Computed values

bare Ir(111), surface Ir atom (bonded to 9 Ir, and to N of the adsorbate; 0.1 Å above the adsorbate-free surface's top heavy atom) beside intact adsorbed HNEt2, coverage 0.98 per nm²
functional: r2SCAN ΔSCF on r2SCAN+rVV10 geometries
remark: its lab check passed, but had no case like this
EB(Ir 4f7/2) (EF = 0, calibrated to one experimental line): 60.67 eV
Ir 4f7/2 CLS relative to the substrate component: -0.14 eV
Ir 4f7/2 core-level shift excluding final-state screening, relative to the same line of the substrate: -0.24 eV
relaxation contribution to the Ir 4f7/2 chemical shift with respect to the substrate peak: 0.10 eV